DFT-r2SCAN run on PbFCl-type strontium chloride fluoride finished: bulk modulus B0 = 54 GPa [lab value: bulk modulus 61 GPa]
DFT-r2SCAN run on tetragonal Al5CuS8 (P-42m) finished: bulk modulus B0 = 53 GPa
DFT-PBEsol run on tetragonal RuCr2 (I4/mmm) finished: bulk modulus B0 = 296 GPa
DFT-r2SCAN run on AgIn2AsTe2 (I-4m2) finished: bulk modulus B0 = 46 GPa
DFT-r2SCAN run on UMoC2 (Pnma) finished: bulk modulus B0 = 246 GPa
DFT-r2SCAN run on RuNbSb half-Heusler finished: bulk modulus B0 = 182 GPa
DFT-r2SCAN run on Sc6Se5 (R3m) finished: bulk modulus B0 = 80 GPa
r²SCAN+rVV10 run on Zr5Sn3 (P63/mcm) finished: bulk modulus B0 = 114 GPa